Simulation summary

| compound | case | theory | remark | activation energy (E_a) relative to the adsorbed reactant state [eV] |
|---|---|---|---|---|
| reaction SiH3Cl* → SiH3* + Cl* on Ni-terminated δ-Ni2Si(100) (axes b < a < c) precovered with 5.7 Cl per nm² | 1.05 nm² surface supercell | r2SCAN+rVV10//rev-vdW-DF2 | the same calculation in rev-vdW-DF2 missed its lab check on clean surfaces' barriers; the layer rearranges into a higher form than its reference, and a lower one may exist; the barrier may be too high, as the path starts above the reactants' lowest state | 0.43 |